DFT results

Formula	Symmetry	Case	Functional	Remark	Result
LaY5Nb2O14	C2/m, no. 12	-	PBE	doubtful: it includes the strain energy of another functional's geometry	mixing enthalpy with respect to Cmcm La3NbO7 and Cmcm Y3NbO7 -17.39 meV/atom
ordered Zr0.5Ti0.5O2	Pmma, no. 51	(100) surface, 7.8 Å film	r2SCAN+D3(BJ)	-	surface energy σ 1.02 J m-2
Y2TaNbO8	C2, no. 5	point defect Br_O (site 1 of 4), 1 in 16	LDA	-	total magnetization of the cell 1.001 Bohr magnetons; highest spin moment of any atom 0.667 Bohr magnetons
In2GaPAs2	P-4m2	neutral O interstitial, 24-atom cell, from the pure elements	PBEsol	-	E_form -1.83 eV
ordered AlP0.75As0.25	P-4m2, no. 115	point defect V_P⁰ (site 2 of 2), under +1.5% of biaxial strain in the (001) plane, 32-atom cell	PBE	doubtful	total magnetization of the cell 0.997 Bohr magnetons
Pt3PdGeSi3	Pm, no. 6	point defect As_Si (next to 1 Pd, 5 Pt and 2 Si), 1 in 12	PBE	-	near-Fermi-level density of states (DOS, window half-width ≈ 0.4 eV) 0.273 states/eV per atom
Cd2Zn3S4Se	Cm, no. 8	point defect Br_S (site 4 of 4), 1 in 12	PBE	-	ΔE_sub 1.19 eV
W	-	(110) thin film, about 11 Å thick	PBEsol	-	near-Fermi-level density of states (DOS, window half-width ≈ 0.2 eV) 0.688 states/eV per atom
ordered InP0.5Sb0.5	P3m1, no. 156	-	PBE	-	average volume per atom 31.2 Å³/atom
CrB4	Pnnm, no. 58	(010) surface, 8.2 Å film	r2SCAN	-	surface energy σ 4.23 J m-2
Ga2AlAs3	P3m1, no. 156	(11-20) surface, 6.1 Å film	PBEsol	-	VBM depth below vacuum 5.17 eV
ordered Ta0.5Nb0.5N	Amm2, no. 38	(100) surface, 10.3 Å film	SCAN	doubtful: it includes the strain energy of another functional's geometry	surface energy σ 3.29 J m-2
NbMo	Cmmm	(100) surface, 4.8 Å film	PBEsol	-	work function 3.51 eV
Si2CGe	P63mc	P substituting for C, 1 in 8	PBEsol	-	near-Fermi-level density of states (DOS, window half-width ≈ 0.4 eV) 0.198 states/eV per atom
Ni2TlS2	-	(101) film, about 7 Å thick, with Te for the outermost S	PBEsol	-	work function 4.36 eV
La6In2CO	P4/mmm, no. 123	-	MACE-MPA-0 (machine-learned potential)	-	heat of formation -0.94 eV/atom